Calculated properties

Fe5Ir (Cmmm), at 5 GPa
functional: PBEsol+DMFT
largest lasting magnetic moment of any d shell in the paramagnetic regime: 1.984 Bohr magnetons
largest unscreened (instantaneous) d-shell local moment: 2.442 Bohr magnetons